cubic Ca(110)/cubic CsPbF₃(110) interface | r2SCAN+rVV10 with HSE06 band edges (remark: this method failed a lab check: a barrier's change between two metals on one substrate) | hole barrier 2.12 eV
cubic GaSb(110) covered by cubic ZnS(110) | r2SCAN+rVV10 | work of separation 0.36 J/m² | shortest distance across 2.39 Å | interface dipole 0.36 eV
orthorhombic BaZnF₄(010) covered by cubic GdSb(100) | r2SCAN+rVV10 (remark: this method failed a lab check: work of separation) | work of separation 0.73 J/m²
interface of In₀.₁₈₇₅Ga₀.₈₁₂₅As₀.₅P₀.₅ with Al₀.₉₃₇₅Ga₀.₀₆₂₅As on GaAs(001) | HSE06 + spin-orbit coupling | electron barrier from the first layer into the second 0.036 eV | hole barrier from the first layer into the second 0.338 eV | computed first layer's gap 1.594 eV | computed second layer's gap 1.968 eV
Be5Au on Ge(001) | r2SCAN | interface energy 1.07 J/m²
Cd(0001)/β-silicon nitride-structured Si₃N₄(0001) stack | r2SCAN+rVV10 with HSE06 band edges | electron barrier 4.24 eV
film of monoclinic HfSe₃(001) on tetragonal SnO(001) | r2SCAN+rVV10 with HSE06 band edges | valence offset (film less substrate) -0.73 eV | conduction offset (film less substrate) -0.15 eV
vertical GaSe/GeH heterostructure of monolayers | HSE06 with r2SCAN's spin-orbit shift | computed lower sheet's gap 1.952 eV | computed upper sheet's gap 2.983 eV
interface of ZnTe with MgS₀.₄₃₇₅Te₀.₅₆₂₅ on ZnTe(001) | HSE06 + spin-orbit coupling | electron barrier from the first layer into the second -0.043 eV | hole barrier from the first layer into the second 0.933 eV | computed first layer's gap 1.989 eV | computed second layer's gap 2.880 eV
interface between Sc₅Si₃ and Si(110), with segregated F | r2SCAN | interface energy -0.92 J/m²
1L-antimonene on a Co(10-10) electrode | r2SCAN+rVV10 (remark: the sheet didn't stay whole) | unrelaxed work of separation 3.105 J/m² | spacing 1.822 Å | work function of the contact 4.806 eV | change of vacuum level on adding the sheet -0.434 eV
film of tetragonal Dy₂O₂Te(101) on trigonal MgI₂(0001) | r2SCAN+rVV10 with HSE06 band edges (remark: 4f levels left out) | valence offset (film less substrate) 3.67 eV | conduction offset (film less substrate) 1.20 eV